r2SCAN ΔSCF on r2SCAN+rVV10 geometries gives a Cl atom (in a molecule with no bond to the surface; bonded to 2 F) of intact adsorbed ClF3 on Ir(111) surface with a 1/4 ML (2×2) oxygen overlayer in fcc hollow sites (θ = 0.98 nm⁻²) (remark: not checked against measurements; partly dissociated, with a bond stretched by over 18%; at best metastable, as a reacted form is lower) a Cl 2p3/2 binding-energy shift excluding final-state relaxation, with the pre-adsorption surface work function added (reference: Cl bonded to 3 F in gas-phase ClF$_3$) of -0.54 eV.
r2SCAN ΔSCF on r2SCAN+rVV10 geometries gives a Cl atom (in ClTi; bonded to Ti) of the adsorbed product of the step TiCl2* → TiCl* + Cl* (earlier: TiCl4 dissociates at its bond to Cl, then the fragment gives Cl to the face) on bare Ru(0001) surface (θ = 0.99 nm⁻²) (remark: not checked against measurements; the product may have lower forms) a ΔBE_initial(Cl 2p3/2) vs. Cl bonded to Ti in TiCl$_4$(g), with Φ of the adsorbate-free surface added of -1.26 eV.
r2SCAN ΔSCF on r2SCAN+rVV10 geometries gives a Cl atom (bonded to Ta; Cl-Ta 2.35 Å) of intact adsorbed TaCl5 on pristine NiSi(010) in the Pnma setting with b as the smallest lattice parameter (θ = 0.89 nm⁻²) (remark: not checked against measurements; the thin slab distorts; the surface is metastable, as it has a lower form; at best metastable, as a reacted form is lower) an initial-state part of the Cl 2p3/2 shift (relative to Cl bonded to Ta in gaseous TaCl5, 2.27 Å from its heavy neighbour, after adding the adsorbate-free surface's work function) of -1.30 eV.